Relaxed structures from a DFT study of the reaction O-SiH2(NEt2)* + OH → O-SiH2(NEtCHMe)* + H2O (hydrogen abstraction by a radical; following O-H* + SiH2(NEt2)2 → O-SiH2(NEt2)* + HNEt2; the grafted Si is bonded to one O of the surface) on α-cristobalite SiO2(101) with 4.9 single silanols per nm²

They can include metastable forms, forms that only their symmetry keeps from distorting, and reference structures, such as a clean host or a free molecule. Many lattices were held, and may come from another functional. Learned potentials proposed many of the starting structures, and made any amorphous part.

A slab (4 C, 27 H, 1 N, 64 O and 33 Si atoms), relaxed in r2SCAN+rVV10 with the first 40 atoms held:
129
Lattice="12.8567 0 0 -2.0524 12.6918 0 0 0 25" pbc="T T F"
H 7.08 2.814 6
H 3.353 5.987 6
H -0.375 9.16 6
H 8.755 12.333 6
H 1.73 0.184 6.474
H 10.859 3.357 6.474
H 7.132 6.53 6.474
H 3.405 9.703 6.474
O 5.86 1.102 7.332
O 2.133 4.275 7.332
O 11.262 7.448 7.332
O 7.535 10.621 7.332
Si 6.589 2.542 7.355
Si 2.862 5.715 7.355
Si -0.866 8.888 7.355
Si 8.264 12.061 7.355
Si 2.254 0.294 7.843
O 9.266 0.518 7.774
Si 11.383 3.467 7.843
O 5.539 3.691 7.774
Si 7.656 6.64 7.843
O 1.812 6.864 7.774
Si 3.929 9.813 7.843
O 10.942 10.037 7.774
O 0 2.816 7.898
O 9.129 5.989 7.898
O 5.402 9.162 7.898
O 1.675 12.335 7.898
Si 5.232 0.017 8.345
O 2.383 1.84 8.29
Si 1.505 3.19 8.345
O 11.512 5.013 8.29
Si 10.634 6.363 8.345
O 7.785 8.186 8.29
Si 6.907 9.536 8.345
O 4.058 11.358 8.29
O 7.806 2.577 8.414
O 4.078 5.75 8.414
O 0.351 8.923 8.414
O 9.48 12.096 8.414
Si 9.107 1.721 8.851
O 10.409 2.677 8.866
Si 5.377 4.889 8.854
O 6.679 5.847 8.867
Si 1.652 8.069 8.86
O 2.958 9.018 8.865
Si 10.776 11.238 8.85
O -0.774 12.189 8.868
O 5.283 0.654 9.822
O 1.533 3.827 9.827
O 10.668 7.001 9.824
O 6.899 10.162 9.836
O 5.179 4.286 10.342
O 10.524 10.669 10.34
O 8.926 1.153 10.352
O 1.461 7.544 10.38
Si 4.591 0.377 11.248
O 0.078 2.146 11.227
O 9.169 5.343 11.207
O 1.769 11.644 11.183
Si 0.865 3.564 11.267
Si 9.976 6.749 11.252
O 5.474 8.51 11.309
Si 6.258 9.928 11.298
O 3.55 1.577 11.552
O -0.151 4.773 11.607
O 8.966 7.963 11.579
O 5.251 11.14 11.655
Si 9.399 1.38 11.885
Si 5.639 4.488 11.882
Si 1.91 7.736 11.929
Si 11.045 10.852 11.861
O -0.336 10.227 11.997
O 7.123 3.902 12.134
O 10.862 0.758 12.151
O 5.732 6.054 12.245
O 3.376 7.115 12.179
O 9.523 2.948 12.258
O -1.682 12.413 12.266
O 5.731 0.411 12.397
Si 12.416 1.113 12.373
O 2.021 3.561 12.401
Si 8.664 4.311 12.358
O 11.122 6.74 12.395
Si 4.935 7.447 12.416
O 2.01 9.288 12.386
O 7.443 9.953 12.399
Si 1.175 10.679 12.355
Si 3.336 2.67 12.73
Si -0.4 5.896 12.748
Si 8.749 9.069 12.745
O 8.331 0.622 12.83
O 4.603 3.674 12.827
O 0.85 6.918 12.844
O 10.029 10.056 12.84
Si 5.029 12.29 12.771
O 1.254 11.519 13.734
O -0.194 1.808 13.831
O 8.887 5.023 13.812
O 5.157 8.036 13.911
H 3.182 0.914 14.08
H 0.722 1.777 14.148
O 3.02 1.873 14.117
H 9.793 4.982 14.151
O -0.731 5.166 14.169
H 8.691 7.395 14.232
H 6.069 8.203 14.187
O 8.419 8.318 14.152
O 4.835 11.605 14.219
H -0.407 4.264 14.28
H 1.861 11.254 14.512
H 0.938 9.081 15.01
H 3.493 9.23 15.069
H 1.754 7.686 15.712
Si 4.218 11.856 15.707
H 5.943 0.592 15.918
C 1.55 8.75 15.852
C 2.867 9.507 15.922
N 2.713 10.984 15.885
H 0.772 11.14 16.665
H 5.231 11.376 16.674
H 1.714 12.618 16.711
H 0.959 8.857 16.765
H 3.418 9.202 16.824
C 1.77 11.537 16.882
C 2.14 11.262 18.333
H 2.162 10.191 18.548
H 3.122 11.676 18.579
H 1.406 11.72 19.001

A slab (4 C, 27 H, 1 N, 64 O and 33 Si atoms), relaxed in r2SCAN+rVV10 with the first 40 atoms held:
129
Lattice="12.8567 0 0 -2.0524 12.6918 0 0 0 27.5" pbc="T T F"
H 7.08 2.814 6
H 3.353 5.987 6
H -0.375 9.16 6
H 8.755 12.333 6
H 1.73 0.184 6.474
H 10.859 3.357 6.474
H 7.132 6.53 6.474
H 3.405 9.703 6.474
O 5.86 1.102 7.332
O 2.133 4.275 7.332
O 11.262 7.448 7.332
O 7.535 10.621 7.332
Si 6.589 2.542 7.355
Si 2.862 5.715 7.355
Si -0.866 8.888 7.355
Si 8.264 12.061 7.355
Si 2.254 0.294 7.843
O 9.266 0.518 7.774
Si 11.383 3.467 7.843
O 5.539 3.691 7.774
Si 7.656 6.64 7.843
O 1.812 6.864 7.774
Si 3.929 9.813 7.843
O 10.942 10.037 7.774
O 0 2.816 7.898
O 9.129 5.989 7.898
O 5.402 9.162 7.898
O 1.675 12.335 7.898
Si 5.232 0.017 8.345
O 2.383 1.84 8.29
Si 1.505 3.19 8.345
O 11.512 5.013 8.29
Si 10.634 6.363 8.345
O 7.785 8.186 8.29
Si 6.907 9.536 8.345
O 4.058 11.358 8.29
O 7.806 2.577 8.414
O 4.078 5.75 8.414
O 0.351 8.923 8.414
O 9.48 12.096 8.414
Si 9.107 1.721 8.851
O 10.409 2.677 8.865
Si 5.377 4.889 8.854
O 6.679 5.847 8.867
Si 1.652 8.069 8.86
O 2.958 9.019 8.866
Si 10.776 11.238 8.851
O -0.774 12.189 8.868
O 5.283 0.652 9.823
O 1.534 3.828 9.826
O 10.667 7.004 9.823
O 6.902 10.164 9.834
O 5.177 4.284 10.341
O 10.531 10.669 10.342
O 8.927 1.152 10.352
O 1.462 7.543 10.38
O 0.08 2.15 11.23
O 9.171 5.349 11.209
O 1.768 11.648 11.192
Si 4.592 0.379 11.25
Si 0.868 3.567 11.267
Si 9.978 6.754 11.255
O 5.477 8.515 11.306
Si 6.26 9.933 11.295
O 3.553 1.58 11.552
O -0.147 4.776 11.606
O 8.97 7.967 11.588
O 5.254 11.148 11.646
Si 9.401 1.382 11.883
Si 5.641 4.488 11.88
Si 1.914 7.735 11.928
Si 11.049 10.856 11.864
O -0.333 10.229 12.01
O 7.126 3.902 12.128
O 10.864 0.76 12.151
O 5.737 6.055 12.238
O 3.382 7.115 12.177
O 9.527 2.951 12.252
O -1.679 12.418 12.264
O 5.733 0.413 12.399
Si 12.418 1.116 12.374
O 2.025 3.566 12.4
Si 8.666 4.312 12.355
O 11.128 6.744 12.394
Si 4.941 7.448 12.411
O 2.014 9.287 12.383
O 7.445 9.962 12.396
Si 1.18 10.678 12.362
Si 3.339 2.673 12.73
Si -0.396 5.898 12.749
Si 8.75 9.078 12.749
O 8.332 0.628 12.83
O 4.607 3.676 12.83
O 0.856 6.917 12.847
O 10.03 10.064 12.845
Si 5.033 12.293 12.767
O 1.268 11.507 13.748
O -0.194 1.808 13.834
O 8.885 5.019 13.813
O 5.168 8.035 13.907
H 3.191 0.919 14.086
O 3.019 1.877 14.118
H 0.72 1.771 14.153
H 9.79 4.978 14.154
O -0.729 5.168 14.169
H 8.689 7.415 14.247
H 6.081 8.202 14.179
O 8.41 8.335 14.159
O 4.846 11.597 14.21
H -0.403 4.266 14.283
H 1.883 11.235 14.516
H 0.989 9.045 15.006
H 3.543 9.203 15.09
H 1.804 7.655 15.719
Si 4.249 11.829 15.708
H 5.98 0.564 15.939
C 1.594 8.718 15.855
C 2.907 9.479 15.936
N 2.746 10.956 15.892
H 0.81 11.089 16.685
H 5.276 11.334 16.653
H 1.722 12.585 16.693
H 0.995 8.824 16.762
H 3.45 9.18 16.845
C 1.801 11.51 16.886
C 2.188 11.274 18.339
H 2.24 10.208 18.576
H 3.161 11.717 18.569
H 1.448 11.727 19.003

A slab (4 C, 28 H, 1 N, 65 O and 33 Si atoms, net moment 1 μB), relaxed in r2SCAN+rVV10 with the first 40 atoms held:
131
Lattice="12.8567 0 0 -2.0524 12.6918 0 0 0 27.5" pbc="T T F"
H 7.08 2.814 6
H 3.353 5.987 6
H -0.375 9.16 6
H 8.755 12.333 6
H 1.73 0.184 6.474
H 10.859 3.357 6.474
H 7.132 6.53 6.474
H 3.405 9.703 6.474
O 5.86 1.102 7.332
O 2.133 4.275 7.332
O 11.262 7.448 7.332
O 7.535 10.621 7.332
Si 6.589 2.542 7.355
Si 2.862 5.715 7.355
Si -0.866 8.888 7.355
Si 8.264 12.061 7.355
Si 2.254 0.294 7.843
O 9.266 0.518 7.774
Si 11.383 3.467 7.843
O 5.539 3.691 7.774
Si 7.656 6.64 7.843
O 1.812 6.864 7.774
Si 3.929 9.813 7.843
O 10.942 10.037 7.774
O 0 2.816 7.898
O 9.129 5.989 7.898
O 5.402 9.162 7.898
O 1.675 12.335 7.898
Si 5.232 0.017 8.345
O 2.383 1.84 8.29
Si 1.505 3.19 8.345
O 11.512 5.013 8.29
Si 10.634 6.363 8.345
O 7.785 8.186 8.29
Si 6.907 9.536 8.345
O 4.058 11.358 8.29
O 7.806 2.577 8.414
O 4.078 5.75 8.414
O 0.351 8.923 8.414
O 9.48 12.096 8.414
Si 9.107 1.721 8.851
O 10.409 2.677 8.865
Si 5.377 4.889 8.853
O 6.678 5.847 8.867
Si 1.652 8.068 8.86
O 2.957 9.02 8.865
Si 10.775 11.238 8.851
O -0.774 12.189 8.868
O 5.281 0.652 9.825
O 1.53 3.828 9.826
O 10.665 7.007 9.822
O 6.904 10.165 9.832
O 5.178 4.281 10.338
O 10.524 10.671 10.341
O 8.928 1.153 10.352
O 1.473 7.537 10.38
O 0.071 2.158 11.235
O 9.165 5.359 11.211
O 1.751 11.659 11.185
Si 4.587 0.385 11.251
Si 0.862 3.573 11.268
Si 9.975 6.762 11.254
O 5.465 8.529 11.309
Si 6.255 9.944 11.292
O 3.555 1.591 11.557
O -0.151 4.786 11.605
O 8.967 7.978 11.583
O 5.255 11.166 11.629
Si 9.397 1.389 11.884
Si 5.643 4.493 11.876
Si 1.917 7.736 11.93
Si 11.037 10.862 11.864
O -0.346 10.232 12.01
O 7.125 3.906 12.129
O 10.857 0.763 12.156
O 9.528 2.959 12.246
O 5.741 6.063 12.219
O 3.384 7.127 12.203
Si 1.168 10.676 12.343
O -1.684 12.423 12.262
O 5.719 0.403 12.408
Si 12.411 1.122 12.379
O 2.021 3.575 12.398
Si 8.665 4.318 12.357
O 11.125 6.756 12.393
Si 4.948 7.455 12.415
O 2.009 9.295 12.366
O 7.437 9.97 12.395
Si 3.337 2.688 12.732
Si -0.4 5.907 12.749
Si 8.741 9.085 12.746
O 8.32 0.644 12.828
O 4.603 3.693 12.828
O 0.854 6.924 12.846
O 10.02 10.073 12.847
Si 5.031 12.297 12.766
O 1.251 11.506 13.739
O -0.201 1.809 13.839
O 8.884 5.022 13.815
O 5.206 8.027 13.912
H 3.201 0.946 14.107
O 3.017 1.9 14.123
H 0.712 1.773 14.164
H 9.787 4.973 14.163
O -0.739 5.182 14.169
H 6.126 8.186 14.169
O 8.392 8.339 14.152
O 4.866 11.581 14.197
H -0.393 4.291 14.304
H 8.697 7.429 14.258
H 1.898 11.243 14.441
H 3.581 9.086 15.034
H 0.753 9.054 15.148
H 1.72 7.639 15.562
C 2.807 9.451 15.703
C 1.54 8.683 15.825
Si 4.396 11.633 15.755
N 2.839 10.846 15.917
H 6.234 0.334 16.204
H 5.432 10.93 16.537
H 0.879 11.047 16.633
H 1.862 12.498 16.732
H 1.122 8.703 16.838
C 1.878 11.414 16.888
H 3.792 8.568 17.324
H 4.673 7.502 17.977
O 4.077 8.225 18.192
C 2.218 11.093 18.334
H 2.261 10.016 18.508
H 3.193 11.507 18.61
H 1.468 11.523 19.003

A slab (4 C, 26 H, 1 N, 64 O and 33 Si atoms, net moment 1 μB), relaxed in r2SCAN+rVV10 with the first 40 atoms held:
128
Lattice="12.8567 0 0 -2.0524 12.6918 0 0 0 27.5" pbc="T T F"
H 7.08 2.814 6
H 3.353 5.987 6
H -0.375 9.16 6
H 8.755 12.333 6
H 1.73 0.184 6.474
H 10.859 3.357 6.474
H 7.132 6.53 6.474
H 3.405 9.703 6.474
O 5.86 1.102 7.332
O 2.133 4.275 7.332
O 11.262 7.448 7.332
O 7.535 10.621 7.332
Si 6.589 2.542 7.355
Si 2.862 5.715 7.355
Si -0.866 8.888 7.355
Si 8.264 12.061 7.355
Si 2.254 0.294 7.843
O 9.266 0.518 7.774
Si 11.383 3.467 7.843
O 5.539 3.691 7.774
Si 7.656 6.64 7.843
O 1.812 6.864 7.774
Si 3.929 9.813 7.843
O 10.942 10.037 7.774
O 0 2.816 7.898
O 9.129 5.989 7.898
O 5.402 9.162 7.898
O 1.675 12.335 7.898
Si 5.232 0.017 8.345
O 2.383 1.84 8.29
Si 1.505 3.19 8.345
O 11.512 5.013 8.29
Si 10.634 6.363 8.345
O 7.785 8.186 8.29
Si 6.907 9.536 8.345
O 4.058 11.358 8.29
O 7.806 2.577 8.414
O 4.078 5.75 8.414
O 0.351 8.923 8.414
O 9.48 12.096 8.414
Si 9.107 1.72 8.847
Si 5.377 4.89 8.848
Si 10.775 11.239 8.849
O 10.409 2.676 8.866
O 6.68 5.846 8.867
Si 1.651 8.066 8.856
O 2.953 9.022 8.867
O -0.771 12.187 8.868
O 5.283 0.64 9.834
O 1.555 3.821 9.83
O 10.652 7 9.83
O 6.906 10.174 9.827
O 8.925 1.132 10.338
O 5.174 4.277 10.329
O 10.523 10.685 10.344
O 1.469 7.505 10.363
O 0.133 2.109 11.214
Si 4.645 0.377 11.286
Si 0.901 3.534 11.271
O 9.23 5.348 11.281
Si 10.02 6.76 11.296
O 5.507 8.518 11.307
Si 6.298 9.93 11.301
O 1.813 11.65 11.267
O 3.605 1.571 11.619
O -0.122 4.725 11.632
O 9.02 7.968 11.664
O 5.285 11.137 11.674
Si 5.715 4.489 11.84
Si 9.45 1.357 11.852
Si 1.967 7.671 11.897
O -0.298 10.183 11.919
Si 11.089 10.839 11.85
O 7.175 3.834 12.033
O 10.911 0.701 12.065
O 3.444 7.061 12.108
O 9.597 2.922 12.211
O 5.839 6.053 12.186
Si 12.449 1.075 12.345
O 2.056 9.227 12.346
Si 1.203 10.596 12.341
O -1.601 12.397 12.282
O 5.793 0.412 12.425
O 2.056 3.515 12.411
Si 8.699 4.26 12.363
O 11.212 6.741 12.391
Si 5 7.418 12.391
O 7.499 9.97 12.375
Si 3.417 2.715 12.746
O 8.399 0.621 12.83
O 4.677 3.72 12.828
Si -0.341 5.865 12.767
O 0.939 6.854 12.845
Si 8.8 9.108 12.804
Si 5.098 12.29 12.791
O 10.096 10.075 12.863
O -0.244 1.786 13.809
O 1.298 11.22 13.839
O 8.765 4.849 13.869
O 5.323 7.925 13.892
H 1.097 12.153 13.971
H 0.615 1.691 14.236
O 3.179 1.975 14.19
O -0.634 5.157 14.201
H 9.612 5.165 14.204
O 4.95 11.627 14.247
H -0.478 4.206 14.25
O 8.575 8.474 14.274
H 7.683 8.14 14.437
H 4.644 8.446 14.405
H 3.881 2.045 14.842
H 2.812 9.683 14.816
H 2.325 7.367 15.367
C 3.396 9.186 15.586
Si 4.403 11.671 15.78
H 3.134 12.44 15.774
C 2.851 7.919 16.15
N 4.162 10.061 16.357
H 5.917 7.908 16.456
H 6.844 9.412 16.5
H 3.629 7.262 16.554
H 5.396 12.291 16.682
H 2.128 8.102 16.961
C 6.171 8.77 17.076
C 4.924 9.537 17.494
H 6.712 8.413 17.956
H 4.266 8.902 18.097
H 5.204 10.383 18.127

A slab (4 C, 26 H, 1 N, 64 O and 33 Si atoms, net moment 1 μB), relaxed in r2SCAN+rVV10 with the first 40 atoms held:
128
Lattice="12.8567 0 0 -2.0524 12.6918 0 0 0 27.5" pbc="T T F"
H 7.08 2.814 6
H 3.353 5.987 6
H -0.375 9.16 6
H 8.755 12.333 6
H 1.73 0.184 6.474
H 10.859 3.357 6.474
H 7.132 6.53 6.474
H 3.405 9.703 6.474
O 5.86 1.102 7.332
O 2.133 4.275 7.332
O 11.262 7.448 7.332
O 7.535 10.621 7.332
Si 6.589 2.542 7.355
Si 2.862 5.715 7.355
Si -0.866 8.888 7.355
Si 8.264 12.061 7.355
Si 2.254 0.294 7.843
O 9.266 0.518 7.774
Si 11.383 3.467 7.843
O 5.539 3.691 7.774
Si 7.656 6.64 7.843
O 1.812 6.864 7.774
Si 3.929 9.813 7.843
O 10.942 10.037 7.774
O 0 2.816 7.898
O 9.129 5.989 7.898
O 5.402 9.162 7.898
O 1.675 12.335 7.898
Si 5.232 0.017 8.345
O 2.383 1.84 8.29
Si 1.505 3.19 8.345
O 11.512 5.013 8.29
Si 10.634 6.363 8.345
O 7.785 8.186 8.29
Si 6.907 9.536 8.345
O 4.058 11.358 8.29
O 7.806 2.577 8.414
O 4.078 5.75 8.414
O 0.351 8.923 8.414
O 9.48 12.096 8.414
Si 9.108 1.721 8.85
O 10.409 2.678 8.865
Si 5.377 4.891 8.854
O 6.679 5.848 8.866
Si 1.65 8.065 8.855
O 2.954 9.02 8.867
Si 10.779 11.238 8.853
O -0.774 12.193 8.867
O 5.254 0.655 9.825
O 1.53 3.836 9.822
O 10.657 7.015 9.819
O 6.901 10.165 9.833
O 5.185 4.299 10.346
O 8.938 1.149 10.351
O 1.447 7.494 10.354
O 10.574 10.669 10.352
O 0.07 2.174 11.233
O 9.154 5.383 11.217
O 1.733 11.683 11.238
Si 4.573 0.409 11.261
Si 0.852 3.594 11.26
Si 9.967 6.785 11.253
O 5.449 8.542 11.308
Si 6.242 9.954 11.291
O 3.55 1.618 11.583
O -0.171 4.799 11.586
O 8.967 8.007 11.583
O 5.243 11.183 11.62
Si 9.404 1.399 11.882
Si 5.651 4.523 11.882
Si 1.918 7.693 11.893
Si 11.052 10.88 11.886
O 7.126 3.918 12.14
O 3.384 7.071 12.132
O -0.334 10.26 12.115
O 10.865 0.783 12.176
O 9.526 2.973 12.226
O 5.765 6.091 12.234
O 2.038 9.259 12.278
O -1.674 12.446 12.259
O 5.723 0.436 12.397
Si 12.421 1.142 12.384
O 2.01 3.611 12.392
Si 8.666 4.333 12.357
O 11.121 6.778 12.388
Si 4.925 7.461 12.407
O 7.419 9.985 12.402
Si 1.209 10.639 12.37
Si 3.329 2.738 12.736
Si -0.414 5.914 12.739
O 8.329 0.648 12.825
O 4.602 3.731 12.832
O 0.855 6.913 12.837
Si 8.733 9.109 12.751
O 10.004 10.108 12.847
Si 5.026 12.316 12.758
O -0.173 1.829 13.841
O 8.897 5.02 13.821
O 1.416 11.337 13.833
O 5.094 8.058 13.904
H 0.746 1.801 14.149
O 2.982 1.998 14.149
O -0.773 5.177 14.149
H 9.806 4.978 14.157
H 5.995 8.213 14.217
O 8.4 8.368 14.16
O 4.787 11.629 14.197
H 3.324 1.104 14.27
H -0.406 4.296 14.297
H 8.717 7.464 14.276
H 2.264 11.161 14.258
H 6.134 1.802 14.791
H 9.793 2.574 14.91
H 7.456 2.931 15.097
C 6.649 2.369 15.571
H 6.636 10.657 15.648
Si 5.496 11.596 15.692
H 8.065 12.662 15.721
C 9.957 2.173 15.927
H 5.934 3.086 15.987
C 9.482 0.775 16.076
H 11.033 2.211 16.107
N 8.127 0.436 16.198
H 9.474 2.868 16.62
H 4.411 11.168 16.6
C 7.171 1.445 16.666
H 6.329 0.914 17.125
H 7.64 2.025 17.468

A slab (4 C, 26 H, 1 N, 64 O and 33 Si atoms, net moment 1 μB), relaxed in r2SCAN+rVV10 with the first 40 atoms held:
128
Lattice="12.8567 0 0 -2.0524 12.6918 0 0 0 27.5" pbc="T T F"
H 7.08 2.814 6
H 3.353 5.987 6
H -0.375 9.16 6
H 8.755 12.333 6
H 1.73 0.184 6.474
H 10.859 3.357 6.474
H 7.132 6.53 6.474
H 3.405 9.703 6.474
O 5.86 1.102 7.332
O 2.133 4.275 7.332
O 11.262 7.448 7.332
O 7.535 10.621 7.332
Si 6.589 2.542 7.355
Si 2.862 5.715 7.355
Si -0.866 8.888 7.355
Si 8.264 12.061 7.355
Si 2.254 0.294 7.843
O 9.266 0.518 7.774
Si 11.383 3.467 7.843
O 5.539 3.691 7.774
Si 7.656 6.64 7.843
O 1.812 6.864 7.774
Si 3.929 9.813 7.843
O 10.942 10.037 7.774
O 0 2.816 7.898
O 9.129 5.989 7.898
O 5.402 9.162 7.898
O 1.675 12.335 7.898
Si 5.232 0.017 8.345
O 2.383 1.84 8.29
Si 1.505 3.19 8.345
O 11.512 5.013 8.29
Si 10.634 6.363 8.345
O 7.785 8.186 8.29
Si 6.907 9.536 8.345
O 4.058 11.358 8.29
O 7.806 2.577 8.414
O 4.078 5.75 8.414
O 0.351 8.923 8.414
O 9.48 12.096 8.414
Si 9.109 1.723 8.845
O 10.409 2.68 8.864
Si 5.378 4.891 8.856
O 6.679 5.848 8.865
Si 1.65 8.065 8.854
O 2.954 9.02 8.867
Si 10.78 11.238 8.853
O -0.774 12.193 8.866
O 5.25 0.65 9.828
O 1.53 3.84 9.82
O 10.652 7.006 9.824
O 6.896 10.165 9.835
O 8.941 1.141 10.338
O 5.2 4.3 10.351
O 1.444 7.489 10.35
O 10.578 10.666 10.351
O 0.083 2.17 11.231
O 9.159 5.373 11.244
O 1.733 11.677 11.245
Si 4.576 0.401 11.268
Si 0.855 3.594 11.258
Si 9.968 6.777 11.262
O 5.469 8.519 11.304
Si 6.245 9.939 11.295
O 3.556 1.611 11.598
O -0.173 4.793 11.588
O 8.971 8 11.593
O 5.227 11.147 11.643
Si 9.415 1.384 11.865
Si 5.664 4.515 11.892
Si 1.925 7.684 11.887
Si 11.062 10.875 11.884
O 10.878 0.764 12.15
O 3.39 7.056 12.111
O -0.328 10.246 12.113
O 9.54 2.953 12.222
O 7.135 3.908 12.166
O 5.774 6.081 12.254
O 2.047 9.249 12.273
O -1.656 12.441 12.255
O 5.729 0.419 12.402
Si 12.429 1.132 12.375
O 2.015 3.619 12.386
Si 8.68 4.311 12.38
O 11.128 6.779 12.392
Si 4.927 7.45 12.406
O 7.425 9.98 12.403
Si 1.214 10.626 12.372
Si 3.328 2.74 12.739
Si -0.408 5.912 12.739
O 8.341 0.625 12.793
O 4.608 3.724 12.835
O 0.866 6.903 12.834
Si 8.74 9.109 12.756
O 10.01 10.11 12.846
Si 5.034 12.301 12.765
O -0.185 1.815 13.839
O 8.932 4.976 13.849
O 1.418 11.313 13.84
O 5.066 8.059 13.899
H 0.734 1.797 14.149
H 9.856 4.97 14.146
O 2.95 2.022 14.155
O -0.771 5.18 14.15
H 5.956 8.24 14.227
O 8.413 8.381 14.172
O 4.835 11.654 14.228
H 3.35 1.162 14.336
H -0.379 4.314 14.316
H 8.741 7.484 14.304
H 2.264 11.134 14.27
H 10.014 1.534 14.873
H 5.748 1.475 14.951
H 8.106 12.55 15.383
H 8.273 2.864 15.622
H 5.859 3.095 15.63
C 9.784 0.84 15.692
Si 5.476 11.936 15.732
N 8.324 0.764 15.839
C 7.662 1.989 15.811
C 6.183 2.064 15.778
H 6.489 10.902 16.02
H 4.317 11.857 16.645
H 5.714 1.698 16.702
H 11.56 1.368 16.795
C 10.483 1.289 16.964
H 10.111 2.265 17.286
H 10.309 0.576 17.774

A slab (4 C, 26 H, 1 N, 64 O and 33 Si atoms, net moment 1 μB), relaxed in r2SCAN+rVV10 with the first 40 atoms held:
128
Lattice="12.8567 0 0 -2.0524 12.6918 0 0 0 27.5" pbc="T T F"
H 7.08 2.814 6
H 3.353 5.987 6
H -0.375 9.16 6
H 8.755 12.333 6
H 1.73 0.184 6.474
H 10.859 3.357 6.474
H 7.132 6.53 6.474
H 3.405 9.703 6.474
O 5.86 1.102 7.332
O 2.133 4.275 7.332
O 11.262 7.448 7.332
O 7.535 10.621 7.332
Si 6.589 2.542 7.355
Si 2.862 5.715 7.355
Si -0.866 8.888 7.355
Si 8.264 12.061 7.355
Si 2.254 0.294 7.843
O 9.266 0.518 7.774
Si 11.383 3.467 7.843
O 5.539 3.691 7.774
Si 7.656 6.64 7.843
O 1.812 6.864 7.774
Si 3.929 9.813 7.843
O 10.942 10.037 7.774
O 0 2.816 7.898
O 9.129 5.989 7.898
O 5.402 9.162 7.898
O 1.675 12.335 7.898
Si 5.232 0.017 8.345
O 2.383 1.84 8.29
Si 1.505 3.19 8.345
O 11.512 5.013 8.29
Si 10.634 6.363 8.345
O 7.785 8.186 8.29
Si 6.907 9.536 8.345
O 4.058 11.358 8.29
O 7.806 2.577 8.414
O 4.078 5.75 8.414
O 0.351 8.923 8.414
O 9.48 12.096 8.414
Si 9.107 1.721 8.85
O 10.409 2.677 8.865
Si 5.377 4.889 8.854
O 6.679 5.847 8.867
Si 1.652 8.068 8.86
O 2.957 9.02 8.865
Si 10.775 11.238 8.851
O -0.774 12.189 8.868
O 5.283 0.654 9.824
O 1.532 3.828 9.826
O 10.664 7.007 9.823
O 6.907 10.164 9.832
O 5.178 4.286 10.341
O 10.526 10.671 10.342
O 8.928 1.153 10.352
O 1.466 7.537 10.378
Si 4.588 0.384 11.249
O 0.074 2.156 11.233
O 9.167 5.356 11.211
O 1.752 11.658 11.181
Si 0.864 3.572 11.267
Si 9.975 6.76 11.255
O 5.467 8.526 11.305
Si 6.256 9.941 11.29
O 3.555 1.589 11.556
O -0.149 4.783 11.606
O 8.967 7.974 11.59
O 5.255 11.164 11.626
Si 9.397 1.389 11.884
Si 5.642 4.496 11.88
Si 1.915 7.736 11.927
Si 11.038 10.861 11.865
O -0.345 10.232 12.013
O 7.124 3.907 12.131
O 10.859 0.764 12.157
O 9.527 2.958 12.249
O 5.739 6.065 12.232
O 3.382 7.123 12.19
Si 1.171 10.676 12.343
O -1.684 12.423 12.264
O 5.721 0.401 12.406
Si 12.413 1.121 12.378
O 2.021 3.572 12.4
Si 8.664 4.318 12.357
O 11.126 6.752 12.394
Si 4.943 7.457 12.414
O 2.01 9.294 12.363
O 7.437 9.969 12.396
Si 3.338 2.685 12.731
Si -0.398 5.905 12.749
O 8.322 0.641 12.828
O 4.604 3.69 12.829
O 0.854 6.924 12.846
Si 8.741 9.085 12.75
O 10.021 10.072 12.848
Si 5.033 12.294 12.762
O 1.259 11.509 13.735
O -0.198 1.811 13.838
O 8.885 5.022 13.815
O 5.185 8.043 13.907
H 3.197 0.938 14.096
O 3.02 1.893 14.121
H 0.718 1.781 14.155
H 9.789 4.979 14.158
O -0.73 5.178 14.17
H 6.102 8.191 14.178
O 8.395 8.345 14.16
O 4.869 11.577 14.192
H -0.402 4.278 14.288
H 8.688 7.43 14.259
H 1.91 11.245 14.439
H 0.723 9.087 15.148
H 3.595 9.019 15.224
H 1.642 7.667 15.648
Si 4.387 11.614 15.745
C 2.763 9.457 15.765
C 1.478 8.724 15.865
N 2.815 10.867 15.9
H 6.264 0.315 16.215
H 5.404 10.876 16.521
H 0.848 11.13 16.578
H 1.859 12.565 16.65
C 1.851 11.486 16.834
H 1.016 8.791 16.859
C 2.166 11.196 18.293
H 2.21 10.119 18.475
H 3.132 11.624 18.577
H 1.402 11.626 18.945
